DFT results

KLiTlSb in R3m by N12 -> calculated minimum vertical band gap 0.931 eV
HfGe2, (100) thin film, about 8 Å thick by LDA -> WF 4.75 eV
Fe2P in Pnma, (1 0 0) surface plane, 11.0 Å film by PET-OMat-S (machine-learned potential) -> surface energy γ 2.09 J m⁻²
Sc3RhIn3Sn2 in P-62m by HSE06 (remark: doubtful: it includes the strain energy of another functional's geometry) -> ΔEf -0.64 eV atom⁻¹